DFT results

PBEsol predicts that a (100) slab of Cu2Sb-type manganese aluminum germanide (7.7 Å slab) has a mean nearest-neighbour distance of 2.479 angstrom, a slab thickness d between the centres of the outermost atoms of 6.099 angstrom and a shortest interatomic distance d_min of 2.442 angstrom.
PBE predicts that a (10-10) slab of PbS₂Sn (R-3m) (3.6 Å slab) has a mean nearest-neighbour distance of 2.609 angstrom, a slab thickness d between the centres of the outermost atoms of 4.230 angstrom and a shortest interatomic distance d_min of 2.474 angstrom.
r2SCAN predicts that a (10-10) slab of Cd₂MgO₆Zn₃ (P31m) (15.3 Å slab) has a mean nearest-neighbour distance of 1.973 angstrom, a slab thickness d between the centres of the outermost atoms of 13.47 angstrom and a shortest interatomic distance d_min of 1.865 angstrom.
PBEsol predicts that the (100) surface of MnFeNi2 (I-4m2) (3.5 Å film) (remark: not the ground state) has a mean nearest-neighbour distance of 2.359 angstrom, a slab thickness d between the centres of the outermost atoms of 2.546 angstrom and a shortest interatomic distance d_min of 2.335 angstrom.
PBEsol predicts that a (001) slab of C₃NbTa₂ (I4/mmm) (6.7 Å slab) has a mean nearest-neighbour distance of 2.152 angstrom, a slab thickness d between the centres of the outermost atoms of 4.631 angstrom and a shortest interatomic distance d_min of 2.073 angstrom.
PBE gives the (11-20) surface of GaBAs2 (R3m) (3.7 Å film) a mean nearest-neighbour distance of 2.116 angstrom, a slab thickness d between the centres of the outermost atoms of 2.729 angstrom and a shortest interatomic distance d_min of 1.990 angstrom.
r2SCAN gives a (10-10) slab of GePdTi (P-62m) (13.2 Å slab) a mean nearest-neighbour distance of 2.547 angstrom, a slab thickness d between the centres of the outermost atoms of 11.85 angstrom and a shortest interatomic distance d_min of 2.442 angstrom.
PBE gives the (010) surface of LuRuB4 (Pbam) (5.7 Å film) a mean nearest-neighbour distance of 1.923 angstrom, a slab thickness d between the centres of the outermost atoms of 4.171 angstrom and a shortest interatomic distance d_min of 1.694 angstrom.